Computed values

compound, case, method, remark, thermodynamic transition level ε(-1/-2) relative to the valence band maximum of amorphous HfO2 [eV]
oxygen vacancy (V_O) with adjacent aluminum-for-hafnium substitution (2 Al for 2 Hf) near the interface of amorphous SiO2 with amorphous HfO2, distance from interface 1 into the amorphous HfO2: 1.2 Å, TASK, one site in one model; a metastable level in HSE06; the glass itself may hold the carrier; a nearby site is lower; a lower state of another sort isn't counted; includes a wider rearrangement of the stack; the same calculation in HSE06 missed its lab check, 4.49